Simulation summary

LAK on r2SCAN geometries predicts that a Zn atom (bonded to 4 O; 3.43 Å from the defect) at an O vacancy holding one H (charge -1; as H on metal; the missing O was bonded to 2 In and 2 Zn; nearest metals Zn at 1.9 Å, In at 1.9 Å, Zn at 2.1 Å, In at 2.4 Å and Zn at 2.7 Å) in amorphous In-Zn oxide (In:Zn = 1:3) (remark: such values missed their lab check; a learned potential made the glass; it may ionize in a larger cell; metals trap two of the electrons, and in HSE06 such forms are almost never as stable as charge +1) has a quadrupole coupling C_Q of ⁶⁷Zn of -32.1 MHz.
HSE06 on r2SCAN geometries predicts that a Zn atom (bonded to 4 O; 3.84 Å from the defect) at an O vacancy holding one H (charge +1; as H on metal; the missing O was bonded to 2 In and 1 Zn; nearest metals Zn at 1.8 Å, In at 2.0 Å, In at 2.3 Å, In at 3.2 Å and Zn at 3.5 Å) in a-InZnO (In:Zn = 1:2) (remark: such values missed their lab check; a learned potential made the glass) has a quadrupole coupling C_Q of ⁶⁷Zn of 19.2 MHz.
LAK on r2SCAN geometries predicts that a Zn atom (bonded to 4 O; 3.91 Å from the defect) at interstitial H (charge +1; as a hydroxyl; nearest metals Zn at 2.3 Å, Zn at 2.3 Å, Zn at 2.6 Å, Zn at 2.6 Å and Zn at 2.7 Å) in a-InZnO (In:Zn = 1:5) (remark: such values missed their lab check; a learned potential made the glass) has a quadrupole coupling C_Q of ⁶⁷Zn of -12.6 MHz.
HSE06 on r2SCAN geometries gives a Zn atom (bonded to 4 O; 3.79 Å from the defect) at two interstitial H from a split H2 (charge 0; as one H on metal and a hydroxyl; the metals nearest to either H are In at 1.9 Å, Zn at 2.4 Å, Zn at 2.4 Å, Zn at 2.5 Å and Zn at 2.5 Å) in amorphous InGaZnO_x (In/Ga/Zn molar ratio 2/1/2) (remark: such values missed their lab check; a learned potential made the glass; the sign means little, as η is near 1) a quadrupole coupling C_Q of ⁶⁷Zn of -10.0 MHz.
HSE06 on r2SCAN geometries gives a Zn atom (bonded to 4 O; 3.76 Å from the defect) at an O vacancy holding one H (charge -1; as H on metal; the missing O was bonded to 2 In and 2 Zn; nearest metals Zn at 1.8 Å, In at 1.9 Å, In at 1.9 Å, Zn at 2.5 Å and Zn at 3.1 Å) in amorphous In-Ga-Zn oxide (In:Ga:Zn = 5:1:6) (remark: such values missed their lab check; a learned potential made the glass; the structure isn't a minimum in HSE06; metals trap two of the electrons, and in HSE06 such forms are almost never as stable as charge +1) a quadrupole coupling C_Q of ⁶⁷Zn of 21.4 MHz.
HSE06 on r2SCAN geometries predicts that a Zn atom (bonded to 4 O at 1.88 to 2.26 Å) in a-GaZnO (Ga:Zn = 1:2) (defect-free, melt-quenched sample 5) (remark: such values missed their lab check; a learned potential made the glass) has a quadrupole coupling C_Q of ⁶⁷Zn of 37.7 MHz.
r2SCAN meta-GGA gives a Zn atom (with a share of the trapped electrons; neighbours O at 1.89 and 1.93 Å; nearest metal Ga at 2.45 Å; 1.57 Å from the defect) at an O vacancy (charge 0; the missing O was bonded to 1 Ga and 2 Zn; nearest metals Zn at 1.6 Å, Zn at 1.6 Å, Ga at 1.6 Å, Zn at 3.2 Å and Zn at 3.4 Å) in amorphous Ga-Zn oxide (Ga:Zn = 1:5) (remark: such values missed their lab check; a learned potential made the glass) a quadrupole coupling C_Q of ⁶⁷Zn of 35.3 MHz and a field-gradient asymmetry η of 0.33.
LAK on r2SCAN geometries gives a Zn atom (neighbours O at 1.90, 1.93 and 2.08 Å; H at 1.68 Å; nearest metal Ga at 3.05 Å; 1.68 Å from the defect) at an O vacancy with one H 4.0 Å away (charge -1; as H on metal; the missing O was bonded to 2 Ga and 2 Zn; the metals nearest to the vacant site are Ga at 1.3 Å, Zn at 1.8 Å, Zn at 2.0 Å, Zn at 3.1 Å and Ga at 3.6 Å) in amorphous InGaZnO_x (In/Ga/Zn molar ratio 1/3/6) (remark: such values missed their lab check; a learned potential made the glass; metals trap two of the electrons, and in HSE06 such forms are almost never as stable as charge +1; includes a lasting rearrangement of the glass) a quadrupole coupling C_Q of ⁶⁷Zn of -17.4 MHz and a field-gradient asymmetry η of 0.48.